Relaxed structures from a DFT study of these cases:
- H2 adsorbed on a full inhibitor layer of octylphosphonic acid (bound by OctPO3H2 → PC8H18O3* + ½ H2; 5.4 per nm²) on bare W(110)
- the reaction C8H18O3P* + H2 → OctPO3H2 + H* at a full inhibitor layer of octylphosphonic acid (bound by OctPO3H2 → PC8H18O3* + ½ H2; 5.4 per nm²) on bare W(110)

They can include metastable forms and reference structures, such as a clean host or a free molecule. Learned potentials proposed many of the starting structures, and made any amorphous part.

A slab (C56H127O21P7W84), relaxed in r2SCAN+rVV10 with the first 42 atoms held:
295
Lattice="12.9382 0 0 -5.9863 11.47 0 0 0 37.5" pbc="T T F"
W 3.862 0.273 6
W 11.586 0.819 6
W 6.373 1.366 6
W 1.159 1.912 6
W 8.883 2.458 6
W 3.669 3.004 6
W -1.545 3.55 6
W 6.18 4.096 6
W 0.966 4.643 6
W 8.69 5.189 6
W 3.476 5.735 6
W -1.738 6.281 6
W 5.986 6.827 6
W 0.772 7.374 6
W 8.497 7.92 6
W 3.283 8.466 6
W -1.931 9.012 6
W 5.793 9.558 6
W 0.579 10.104 6
W -4.635 10.651 6
W 3.09 11.197 6
W 0 0 8.235
W 7.724 0.546 8.235
W 2.51 1.092 8.235
W 10.235 1.639 8.235
W 5.021 2.185 8.235
W -0.193 2.731 8.235
W 7.531 3.277 8.235
W 2.317 3.823 8.235
W 10.042 4.37 8.235
W 4.828 4.916 8.235
W -0.386 5.462 8.235
W 7.338 6.008 8.235
W 2.124 6.554 8.235
W -3.09 7.1 8.235
W 4.635 7.647 8.235
W -0.579 8.193 8.235
W 7.145 8.739 8.235
W 1.931 9.285 8.235
W -3.283 9.832 8.235
W 4.442 10.378 8.235
W -0.772 10.924 8.235
W 3.863 0.268 10.483
W 11.588 0.826 10.48
W 6.367 1.364 10.486
W 1.157 1.917 10.497
W 8.876 2.457 10.474
W 3.66 2.989 10.458
W -1.548 3.554 10.455
W 6.159 4.079 10.455
W 0.969 4.642 10.466
W 8.68 5.188 10.467
W 3.47 5.719 10.461
W -1.744 6.291 10.468
W 5.988 6.829 10.451
W 0.782 7.369 10.467
W 8.505 7.941 10.464
W 3.292 8.463 10.461
W -1.933 9.013 10.484
W 5.805 9.58 10.457
W 0.577 10.1 10.459
W -4.619 10.669 10.475
W 3.093 11.196 10.457
W 7.713 0.538 12.637
W 10.212 1.655 12.622
W 10.045 4.358 12.64
W 4.837 4.919 12.585
W -0.381 5.459 12.592
W 7.29 6.023 12.6
W 4.673 7.629 12.577
W 7.149 8.736 12.598
W 1.949 9.282 12.602
W 2.492 1.116 12.706
W 5.047 2.189 12.715
W -0.192 2.727 12.698
W 7.536 3.314 12.699
W 2.351 3.887 12.698
W 2.154 6.579 12.721
W -3.069 7.07 12.685
W -0.556 8.188 12.662
W -3.292 9.849 12.739
W 4.446 10.368 12.689
W -0.784 10.872 12.676
W 6.947 11.45 12.706
H 7.892 7.385 13.756
O 2.243 1.386 14.847
O 5.326 1.995 14.788
O 0.013 2.743 14.814
O 7.734 3.3 14.794
O 2.272 3.894 14.772
O -0.598 5.476 14.834
O -2.876 6.879 14.807
O 2.03 9.334 14.832
O -3.469 9.657 14.836
O 4.425 10.589 14.819
O -0.68 10.944 14.837
O 6.849 11.403 14.811
O 7.54 0.503 14.897
O 10.122 4.222 14.905
O 2.112 6.848 14.924
O -0.593 7.941 14.85
O 9.829 1.779 15.041
H -1.054 4.622 15.034
H 9.143 1.064 15.102
H 6.24 8.622 15.102
H 1.915 10.278 15.139
P 6.047 0.752 15.297
P 1.486 2.685 15.274
P -1.457 6.769 15.303
P 9.126 3.198 15.381
P 5.758 10.665 15.554
P 2.142 8.06 15.79
H 2.333 0.464 15.9
O 6.247 9.195 15.917
H -1.162 10.081 15.915
H 0.147 8.346 16.228
H 4.417 7.802 16.324
P -3.201 9.853 16.297
O -1.691 9.636 16.672
O -3.561 11.298 16.739
O 0.96 8.264 16.804
H 11.57 1.053 16.919
C 3.55 8.186 16.86
H 3.694 2.706 16.99
H -3.877 7.716 16.982
H 3.713 9.26 16.988
C 5.957 0.876 17.089
C 1.526 2.693 17.073
C -1.508 6.574 17.087
C 8.806 3.174 17.151
C 5.5 11.456 17.151
H 4.903 0.707 17.338
H 6.159 1.927 17.321
H 8.327 2.199 17.296
H 8.014 3.915 17.304
H 0.549 5.89 17.306
H -2.495 6.152 17.296
H 7.839 8.905 17.333
H 1.255 1.691 17.412
H 0.751 3.373 17.429
C -4.031 8.715 17.396
H -1.513 7.582 17.498
H 4.463 11.282 17.462
C 2.897 3.104 17.627
H 2.985 4.193 17.554
H 7.902 0.14 17.702
H -0.667 4.682 17.663
H 0.667 10.378 17.652
C -0.427 5.742 17.773
H 10.825 2.839 17.891
H -5.438 11.173 17.874
C 0.854 11.42 17.918
C 9.904 3.349 18.192
H 3.538 6.451 18.16
C 3.392 7.533 18.238
C 6.482 11.064 18.249
H 10.152 4.408 18.293
H 6.355 10.006 18.496
H 2.381 7.695 18.62
C -3.52 8.838 18.833
H 5.412 7.964 18.853
H -2.429 8.758 18.856
H 3.259 1.564 19.084
C 3.112 2.652 19.069
H 5.197 3.201 19.141
C -0.37 6.119 19.247
C 4.39 8.147 19.209
H 4.253 9.237 19.187
H -3.749 9.84 19.21
H -0.544 1.486 19.269
H -0.134 7.19 19.316
C 6.57 0.141 19.404
H 9.02 6.791 19.392
C 12.324 0.42 19.519
H 9.373 1.714 19.479
C 9.43 2.81 19.539
H -0.479 11.406 19.589
H 6.723 1.196 19.668
H 2.205 2.844 19.658
H 8.402 3.152 19.716
C 4.29 3.346 19.743
H 4.104 4.429 19.747
H 1.638 5.456 19.657
H -1.371 6.004 19.687
C 8.837 7.801 19.785
H 7.746 7.911 19.839
H 11.329 0.27 19.96
H 0.403 4.265 20.03
H 1.446 0.273 20.082
C 0.631 5.337 20.08
H 1.294 9.685 20.072
H 2.491 10.968 20.186
C 1.425 10.744 20.332
C 0.466 0.07 20.532
H 11.348 3.027 20.508
C 10.29 3.213 20.727
H 4.554 6.63 20.737
C 4.257 7.683 20.651
H 7.391 10.46 20.73
H 10.2 4.295 20.889
H 3.204 7.734 20.959
H -2.403 7.771 21.093
H 4.813 1.817 21.172
C 4.547 2.882 21.172
C -3.488 7.929 21.174
H 6.138 8.547 21.222
H 6.569 3.627 21.292
C 0.626 5.796 21.532
H -3.614 8.963 21.518
H 4.757 9.579 21.521
H 0.754 6.888 21.56
C 5.102 8.538 21.584
H 0.352 1.898 21.659
H 3.618 2.964 21.751
H 8.811 5.963 21.775
C 1.048 10.976 21.79
C 0.367 0.817 21.851
H 10.114 1.4 21.866
C 5.638 3.682 21.874
H 5.355 4.744 21.882
H -0.01 10.716 21.929
H 7.109 0.581 22.001
C 9.902 2.47 21.998
H 2.684 5.349 21.965
H -0.364 5.599 21.967
H 8.815 2.541 22.144
C 8.884 6.967 22.213
H 12.35 0.579 22.34
H 2.464 0.78 22.322
H 1.571 4.062 22.394
C 1.695 5.153 22.401
H 7.856 7.258 22.464
H 1.861 9.144 22.589
H 2.939 10.525 22.715
C 1.516 0.49 22.794
C 1.888 10.22 22.808
H -4.416 10.873 22.938
C 5.097 8.091 23.036
H -1.245 3.001 23.07
H 5.521 7.08 23.104
C 10.61 2.982 23.243
H -2.227 6.479 23.234
H 6.27 2.199 23.299
C 5.909 3.234 23.305
H 10.315 4.024 23.422
H 4.066 8.014 23.402
H 7.863 4.164 23.486
C -3.212 6.893 23.485
H -2.529 8.94 23.522
H 6.875 9.208 23.486
C 1.669 5.661 23.837
H 1.708 6.757 23.822
H 4.965 3.221 23.86
C 5.889 9.033 23.935
H 1.304 2.248 24.012
C 6.91 4.13 24.022
H 5.393 10.012 23.951
H 6.538 5.156 24.087
C 1.399 1.164 24.154
H 9.267 6.184 24.186
C -3.009 8.226 24.199
C 1.419 10.459 24.239
H 10.67 1.129 24.327
H 0.707 5.4 24.295
H 3.779 5.403 24.254
H 0.382 10.118 24.338
H 7.389 0.069 24.43
C 10.314 2.155 24.487
H -3.986 8.654 24.455
H 0.47 0.839 24.637
H 3.521 1.2 24.598
H 9.228 2.081 24.62
H 2.781 4.03 24.737
C 2.813 5.121 24.684
H 7.111 3.784 25.039
C 2.587 0.863 25.058
H 2.311 8.691 25.127
H -1.174 7.677 25.213
H 3.321 10.133 25.225
H -3.309 11.258 25.232
C 2.291 9.773 25.281
H 6.609 7.563 25.352
C 6.056 8.507 25.353
C -2.162 8.078 25.456
H -0.903 2.815 25.627
C 10.951 2.737 25.741
H 2.778 5.505 25.705
H 5.085 8.319 25.818
H 10.568 3.742 25.937
H 2.496 1.354 26.029
H -2.016 9.035 25.962
H 6.6 9.211 25.985
H -2.63 7.392 26.167
H 1.928 9.957 26.294
H 10.75 2.124 26.622
